compound  system  theory  remark  Mg 2p3/2 core-level binding-energy shift relative to Mg with 10 C neighbours in gaseous bis(cyclopentadienyl)magnesium [eV]
hydroxylated monoclinic ZrO2(-111), with 4.5 bridging OH per nm²  Mg atom (bonded to 5 C, and to 2 O of the surface) of intact adsorbed MgCp2, coverage 0.75 per nm²  HSE06 ΔSCF on r²SCAN+rVV10 geometries  not checked against measurements; partly dissociated, with a bond stretched by over 18%; a bond of the surface opens  -1.75